{"formula": "MeCHO adsorbed on amorphous SiO2 with 4.1 F per nm²", "case": "coverage 0.69 per nm², intact", "xc": "r2SCAN+rVV10", "remark": "one small patch, and a learned potential made the glass; the surface is metastable, as it has a lower form; at best metastable, as a reacted form is lower in r2SCAN+rVV10", "E_def,surf [eV]": 0.10, "adsorbate distortion energy [eV]": 0.01, "interaction energy of the strained adsorbate and surface in the distortion/interaction analysis [eV]": -0.66, "nonlocal dispersion contribution to the adsorption energy [eV]": -0.33}